Calculated properties

formula; case; functional; remark; quadrupole coupling C_Q of ¹¹⁵In [MHz]; field-gradient asymmetry η
amorphous InGaZnO4 quenched at 270 K/ps; "In atom (neighbours O at 2.07, 2.08, 2.09, 2.16 and 2.57 Å; nearest metal Zn at 3.03 Å; 3.21 Å from the defect) at interstitial H (charge +1; as a hydroxyl; nearest metals Ga at 2.3 Å, Ga at 2.5 Å, In at 3.2 Å, Ga at 3.4 Å and In at 3.5 Å)"; HSE06 on r2SCAN geometries; "such values missed their lab check, which had only other elements; a learned potential made the glass; includes a lasting rearrangement of the glass"; 336; 0.61